Computed values

compound	symmetry	case	method	average volume per atom [Å^3/atom]
Na2PdSe2	Cmc21, #36	-	r²SCAN	22.4
ZnVO3	C2/c	no spin	GGA-PBEsol	10.5
CGe4SiSn4	P1, #1	-	r²SCAN	23.9
ScBN2	C2/m	-2% uniaxial strain along [100]	r²SCAN	9.3